Within hybrid DFT (HSE06), monoclinic Al1 In3 N6 Y2 in Cm is found to have a theoretical band gap of 1.4 eV.